Simulation summary

crystal; space group; case; theory; remark; energy change ΔE on forming the pair from isolated defects [eV]
SnPd7Te8; Cm; far pair; r²SCAN+SOC; doubtful: it includes the strain energy of another functional's geometry; 0.037
Rb5SrK2Zn4Ge4; Cm; far pair; DFT (PBEsol); -; 0.024
FeW7B4; Imma; middle pair; hybrid DFT (HSE06); doubtful: it includes the strain energy of another functional's geometry; 0.150
Nb10LiGa7; P1; middle pair; r²SCAN+SOC; doubtful: it includes the strain energy of another functional's geometry; 0.002
CuAu11Si2; Cm; close pair; MACE-MPA-0 (machine-learned potential); -; -0.069
Sn3InGe11C3; P1; close pair; DFT (PBEsol); doubtful: the cells may differ in a second way, such as a distortion that only some of them made, so their differences needn't come from the stated change; -1.405
Hf5CdSi4; Imma; far pair; SCAN+rVV10; doubtful: it includes the strain energy of another functional's geometry; 0.466
Ru7SSi8; P1; far pair; DFT (r2SCAN); -; -0.556
Y7Sc7Te2Se12; P1; close pair; optB88-vdW; doubtful: it includes the strain energy of another functional's geometry; -0.025
In6GaSnP6; P1; close pair; DFT (LDA); doubtful: it includes the strain energy of another functional's geometry; -0.848
Ti2Fe2Co7Au; Cm; close pair; EAM (force field); -; 0.086
Ta8NiB6; Amm2; middle pair; PET-OMAD-S (machine-learned potential); -; -0.906
Cr7Ge; R-3m; close pair; r²SCAN+SOC; doubtful: it includes the strain energy of another functional's geometry; 0.342
Ca4Pt8Al5GaSi2; Cmm2; far pair; DFT (LDA); doubtful: it includes the strain energy of another functional's geometry; 0.003
Sn5PbSiO8; P1; close pair; LC-ωPBE; doubtful: it includes the strain energy of another functional's geometry; -0.491
Ir14PtAl3; Pm; close pair; HISS; doubtful: it includes the strain energy of another functional's geometry; 0.149
Hg5BiTe6; P1; far pair; DFT (r2SCAN); doubtful: it includes the strain energy of another functional's geometry; -0.937
CaHf5Al2N2; P-1; far pair; mBEEF; doubtful: it includes the strain energy of another functional's geometry; 0.131
InGa7AsP7; Pmm2; close pair; hybrid DFT (HSE06); doubtful: the cells may differ in a second way, such as a distortion that only some of them made, so their differences needn't come from the stated change; -0.002
HfIn7Bi8; Imm2; middle pair; DFT (PBEsol); doubtful; -0.106
Ir3Rh15Al16Ga2; P1; middle pair; SG4; doubtful: it includes the strain energy of another functional's geometry; -0.034
TiSn3SAsSe6; Pm; middle pair; BEEF-vdW; doubtful: it includes the strain energy of another functional's geometry; -0.864
YIn7P8; P4/mmm; far pair; DFT (PBEsol); doubtful; 0.013
Sb12P2Se14Te7; P1; middle pair; HSEsol+SOC; doubtful: it includes the strain energy of another functional's geometry; -0.087
HfZr7S4; C2/m; close pair; MACE-MPA-0 (machine-learned potential); -; -0.004
Sr4Sn2PO7; Cm; close pair; hybrid DFT (HSE06); doubtful: it includes the strain energy of another functional's geometry; -4.204
Cd4P7Te; P1; far pair; rev-vdW-DF2; doubtful: it includes the strain energy of another functional's geometry; -0.506
AlGe13C2; Cm; middle pair; hybrid DFT (HSE06); doubtful: it includes the strain energy of another functional's geometry; -0.002
NaMg7C12; P-1; far pair; DFT (LDA); doubtful: it includes the strain energy of another functional's geometry; -0.228
Na6Np2O7N; Cm; middle pair; MS-B86bl; doubtful: it includes the strain energy of another functional's geometry; 0.143
Sr3V2AsO7; Cm; far pair; DFT (r2SCAN); doubtful: the reference from which the result counts may be unsound; -0.392
Ca3Zr3Te3S2O16; P1; far pair; rev-vdW-DF2; doubtful: it includes the strain energy of another functional's geometry; 0.008